r2SCAN meta-GGA gives yttrium scandium phosphide (Y₂ScP₃) (#139) a d_NN(Sc–P) of 2.71 angstrom and a d_NN(Y–P) of 2.76 angstrom. r2SCAN meta-GGA gives Ti₄Sn₂CP (#164) a d_NN(Ti–C) of 2.18 angstrom, a d_NN(Ti–P) of 2.37 angstrom and a d_NN(Ti–Sn) of 2.92 angstrom. r2SCAN meta-GGA gives the Sr-Zr-Ti-Ir compound SrZrTiIr₂ (#119) a d_NN(Ti–Ir) of 2.64 angstrom, a d_NN(Zr–Ir) of 2.64 angstrom and a d_NN(Sr–Ir) of 3.40 angstrom. r2SCAN meta-GGA gives the Ba-Rh-Ir-In compound Ba₂RhIrIn₄ (#38) a d_NN(Rh–In) of 2.79 angstrom, a d_NN(Ir–In) of 2.80 angstrom, a d_NN(Ba–Rh) of 3.07 angstrom and a d_NN(Ba–Ir) of 3.12 angstrom. r2SCAN+U+rVV10 predicts that C10H24CoN2O16S2 (P-1) has a d_NN(Co–O) of 2.04 angstrom. r2SCAN meta-GGA predicts that the Ta-Ni-Pt compound Ta₂Ni₂Pt (#127) has a nearest-neighbour Ni–Ni distance of 2.37 angstrom, a d_NN(Ta–Ni) of 2.48 angstrom and a d_NN(Ni–Pt) of 2.61 angstrom. r2SCAN meta-GGA predicts that the Ti-Ga compound Ti₂Ga₃ (#83) has a nearest-neighbour Ga–Ga distance of 2.62 angstrom and a d_NN(Ti–Ga) of 2.63 angstrom. r2SCAN+rVV10 predicts that yttrium scandium telluride (YScTe₂) (#166) has a d_NN(Sc–Te) of 2.94 angstrom and a d_NN(Y–Te) of 3.06 angstrom. r2SCAN meta-GGA predicts that the Ba-Zn-Sn compound BaZn₂Sn₂ (#139) has a nearest-neighbour Zn–Zn distance of 2.49 angstrom, a d_NN(Zn–Sn) of 2.87 angstrom and a d_NN(Ba–Zn) of 3.54 angstrom. r2SCAN+rVV10 predicts that Sr2CaZnN (P4/mmm) has a d_NN(Ca–N) of 2.41 angstrom, a d_NN(Sr–N) of 2.62 angstrom and a d_NN(Sr–Zn) of 3.56 angstrom. r2SCAN meta-GGA gives the Dy-Au-In compound DyAuIn (#189) a d_NN(Au–In) of 2.82 angstrom and a d_NN(Dy–Au) of 3.06 angstrom. r2SCAN meta-GGA predicts that terbium iridium germanide (TbIrGe₂) (#71) has a d_NN(Ir–Ge) of 2.45 angstrom, a nearest-neighbour Ge–Ge distance of 2.47 angstrom, a d_NN(Tb–Ge) of 2.94 angstrom and a d_NN(Tb–Ir) of 3.17 angstrom. r2SCAN meta-GGA predicts that the Sc-Co compound Sc₃Co (#19) has a d_NN(Sc–Co) of 2.44 angstrom. r2SCAN meta-GGA predicts that lanthanum rhodium copper germanide (La₂RhCuGe₄) (#38) has a d_NN(Cu–Ge) of 2.38 angstrom, a d_NN(Rh–Ge) of 2.43 angstrom and a d_NN(La–Ge) of 3.20 angstrom. r2SCAN meta-GGA predicts that lanthanum platinum germanide (La₃Pt₈Ge₃) (#12) has a d_NN(Pt–Ge) of 2.45 angstrom and a d_NN(La–Pt) of 2.93 angstrom. r2SCAN+rVV10 gives thallium silver sulfide (TlAgS₃) (#62) a nearest-neighbour S–S distance of 2.08 angstrom, a d_NN(Ag–S) of 2.40 angstrom and a d_NN(Tl–S) of 3.12 angstrom. r2SCAN meta-GGA gives lithium magnesium chloride (Li₂Mg₃Cl₈) (#12) a d_NN(Li–Cl) of 2.38 angstrom and a d_NN(Mg–Cl) of 2.45 angstrom. r2SCAN+rVV10 predicts that indium uranium plutonium telluride (In₃UPu₂Te₆) (#12) has a d_NN(Pu–Te) of 3.15 angstrom, a d_NN(U–Te) of 3.15 angstrom and a d_NN(In–Te) of 3.39 angstrom. r2SCAN+U+rVV10 predicts that C₁₂H₁₈MnO₁₄S₂ (#2) has a d_NN(H–O) of 0.97 angstrom, a d_NN(H–C) of 1.08 angstrom, a d_NN(C–O) of 1.24 angstrom, a nearest-neighbour C–C distance of 1.37 angstrom, a d_NN(C–S) of 1.70 angstrom and a d_NN(Mn–O) of 2.10 angstrom. r2SCAN+rVV10 predicts that C11H6As2Fe3O9 (Cmc21) has a d_NN(H–C) of 1.09 angstrom, a d_NN(C–O) of 1.15 angstrom, a d_NN(Fe–C) of 1.75 angstrom and a d_NN(C–As) of 1.95 angstrom. r2SCAN+rVV10 predicts that cesium erbium cadmium telluride (CsErCdTe₃) (#63) has a d_NN(Cd–Te) of 2.78 angstrom, a d_NN(Er–Te) of 3.09 angstrom and a d_NN(Cs–Te) of 3.82 angstrom. r2SCAN+rVV10 gives cesium strontium tin bromide (Cs₃SrSn₂Br₉) (#164) a d_NN(Sn–Br) of 2.89 angstrom, a d_NN(Sr–Br) of 2.96 angstrom and a d_NN(Cs–Br) of 4.11 angstrom. r2SCAN meta-GGA gives LaNiRhGe2 (P4/nmm) a d_NN(Ni–Ge) of 2.43 angstrom, a d_NN(Rh–Ge) of 2.49 angstrom and a d_NN(La–Ge) of 3.18 angstrom. r2SCAN meta-GGA predicts that neodymium iridium silicide (NdIr₂Si₂) (#139) has a d_NN(Ir–Si) of 2.41 angstrom and a d_NN(Nd–Si) of 3.17 angstrom.